Computed values

Q: What does DFT-PBEsol give for a neutral Hf self-interstitial (Hf<sub>i</sub>) in HfPtBi in I4mm, tetragonal (27-atom cell, from the pure elements) (remark: doubtful: it includes the strain energy of another functional's geometry)?
A: The defect formation enthalpy ΔH<sub>f</sub> is 1.52 eV.

Q: What does rev-vdW-DF2 give for a neutral O vacancy defect (Vac<sub>O</sub>) in CrOCl in Pmmn, orthorhombic (24-atom cell, from the pure elements)?
A: The defect formation enthalpy ΔH<sub>f</sub> is 4.98 eV.

Q: What does DFT (LDA) give for neutral interstitial Li (Li<sub>i</sub>) in GaAs (32-atom cell, Ga-rich) (remark: doubtful: it includes the strain energy of another functional's geometry)?
A: The defect formation enthalpy ΔH<sub>f</sub> is 0.05 eV.

Q: What does PET-OMAD-S (machine-learned potential) give for a neutral Se self-interstitial (Se<sub>i</sub>) in Mg<sub>4</sub>P<sub>2</sub>Se in P4/mmm, tetragonal (28-atom cell, from the pure elements)?
A: The defect formation enthalpy ΔH<sub>f</sub> is -2.75 eV.